Computed values

Formula & Case & Theory & Remark & net W deposition per ALD cycle at 400 °C [atoms/nm²] \\
\hline
thermal ALD of W on W(110) from WOCl4, then chd & doses: 10 Pa for 2 s then 100 Pa for 10 s, with 5 s purges, chd: 1,3-cyclohexadiene & a mean-field microkinetic model on RPBE//rev-vdW-DF2 (worse than guessing on published processes) & this model missed its lab check; etching; that may be false, as this functional puts deposition too far uphill; etching may be this functional's error & -0.45 \\